{"compound": "amorphous SiO2 with 4.1 OH per nm²", "system": "reaction O-[C3H9Si]* + Zr(NMe2)4 → O-Zr(NMe2)3* + [C3H9Si]NMe2 (Zr(NMe2)4 = tetrakis(dimethylamido)zirconium) at a full inhibitor layer of (dimethylamino)trimethylsilane (bound by SiMe3(NMe2) + H* → SiC3H9* + C2H7N; 2.8 per nm²), 1.45 nm² cell, gas at 10 Pa", "method": "transition-state theory on ωB97M-V//r2SCAN+rVV10", "remark": "not checked against measurements; one patch of a glass that a learned potential made; the slab has a lower form; with estimated vibrations", "log10 of the rate constant of the reaction from the adsorbed state in s⁻¹ (250 °C)": -12.3}